monoclinic HfO2, C substitutional on O next to a S substitutional on O, charge -1, spin 1/2, on the O site with 4 Hf at a mean 2.20 Å and the O site with 3 Hf at a mean 2.08 Å, about C1 symmetry, nucleus: Hf with 6 O at 2.08 to 2.31 Å and 1 C at 2.17 Å, 2.17 Å from the atom with the most spin by PBEsol on HSE06 geometries (remark: this charge is never the stable one; the isotropic part lacks core polarization) → isotropic ¹⁷⁷Hf hyperfine coupling a 165 MHz, axial ¹⁷⁷Hf hyperfine coupling b (A∥ = a + 2b) 13.8 MHz